Calculated properties

When the reaction SiH3Cl(g) → SiH2Cl* + H* (dissociative adsorption) at the two atoms of one dimer (bare Si and bare Si) on otherwise hydrogen-covered silicon (001)-(2×1) surface (2.36 nm² surface cell) is calculated with transition-state theory on rev-vdW-DF2//r2SCAN+rVV10 (remark: r2SCAN+rVV10 missed its lab check on barriers), the log10 of the rate of crossing the barrier in s⁻¹ (from the gas at 1 Torr, per free site, 400 °C) is 3.1, the log10 of the rate of crossing the barrier in s⁻¹ (from the gas at 1 Torr, per free site, 600 °C) is 2.8, the log10 of the rate of crossing the barrier in s⁻¹ (from the gas at 1 Torr, per free site, 800 °C) is 2.7, the log10 of the rate of crossing the barrier in s⁻¹ (from the gas at 1 Torr, per free site, 1000 °C) is 2.6, the log10 of the rate constant of crossing the barrier in s⁻¹ (from the adsorbed state, 400 °C) is 11.4 and the log10 of the rate constant of crossing the barrier in s⁻¹ (from the adsorbed state, 600 °C) is 11.5.